DFT results

We ran HSE06 on orthorhombic SrMg2Hg6 in Immm, No. 71 (+1.2% (001) biaxial strain) and found that its theoretical band gap is 0.00 eV.
We ran HSE06+D3 on rhombohedral Sr2TeI2 in R-3m, No. 166 and found that its theoretical band gap is 3.63 eV.
We ran HSE06+D3 on HP1-silicon disulfide in P2_1/c, No. 14 and found that its theoretical band gap is 4.32 eV.
When La2InTe in Pmmm is calculated with HSE06, the theoretical band gap is 0.00 eV.
We ran PBEsol on Sc2ZrNiCu2Al3 in Amm2 and found that its theoretical band gap is 0.00 eV.
When orthorhombic TiNiAl4 in F222, No. 22 is calculated with LDA, the theoretical band gap is 0.00 eV.
As measured, TeO2 (α, P41212) has an optical gap of 3.75 eV. When TeO2 in Ima2 is calculated with r2SCAN0, the theoretical band gap is 4.86 eV.
We ran optB88-vdW on cubic CoAuAl in F-43m, No. 216 (remark: not the ground state) and found that its theoretical band gap is 0.00 eV.